DFT (r2SCAN) gives the 193Ir Mössbauer spectrum of cubic Laves phase ThIr₂ an isomer shift against Ir metal (Ir) of 0.88 mm/s. DFT (r2SCAN) predicts that Ba₂Cu₂Sn (space group C2/c) has an absorption of a small sphere in water (400 to 700 nm) of 22 μm²/μm³ and an absorption of a small sphere in water (700 to 1350 nm) of 4.8 μm²/μm³. DFT (r2SCAN) predicts that Ag9Al2Sn (space group P4/mmm) has a nearest neighbours (Ag–Al) of 2.85 Å, a nearest neighbours (Ag–Ag) of 2.86 Å and a nearest neighbours (Ag–Sn) of 2.90 Å. r2SCAN+rVV10 gives PtGeS4 (space group C2/m) a computed least direct gap of 1.63 eV and a computed band gap with spin-orbit coupling of 1.37 eV. DFT (r2SCAN) gives Rb₂NaAsO₄ (space group P2₁/m) an energy above hull of 0.0 meV/atom, a cohesive energy of 3.98 eV/atom and a density of 3.96 g/cm³. DFT (r2SCAN) predicts that Y₆CP₂Se₃ (space group C2/m) has a permittivity at 633 nm (ε1) of 6.3 and a permittivity at 633 nm (ε2) of 2.6. hybrid DFT (HSE06) gives Ta₅S₈ (space group P6₃/mmc) a computed band gap of 0.0 eV. DFT (r2SCAN) predicts that TaCuAu₂ (space group P4mm) has a nearest neighbours (Cu–Au) of 2.67 Å, a nearest neighbours (Ta–Cu) of 2.72 Å and a nearest neighbours (Au–Au) of 2.88 Å. DFT (r2SCAN) predicts that Ta4Nb4Ru (space group I4/mmm) has a field gradient Vzz (Ta) of 6.63 ×10²¹ V/m², a field gradient's asymmetry (Ta) of 0.52, a quadrupole coupling size (Ta) of 508 MHz, a highest NQR line (Ta) of 106 MHz, a field gradient Vzz (Nb) of 2.04 ×10²¹ V/m² and a field gradient's asymmetry (Nb) of 0.10. r2SCAN+rVV10 gives Ba₂MgPt (space group R3m) a mean Bader basin volume (Ba) of 47.3 Å³, a mean Bader basin volume (Mg) of 14.4 Å³ and a mean Bader basin volume (Pt) of 47.2 Å³. r2SCAN+U gives Mn₄O₇F (space group P2₁) a computed whole band gap of the insulating spin of 2.78 eV. DFT (r2SCAN) predicts that Mg₄Au₅Sb (space group P4/mmm) (remark: metallic, and in good metals electrons carry most of the heat) has a bulk over shear modulus of 4.60, a longitudinal sound speed of 3.26 km/s, a transverse sound speed of 1.34 km/s, a mean sound speed of 1.51 km/s, a Debye temperature of 170 K and a minimum lattice thermal conductivity of 0.47 W/(m K).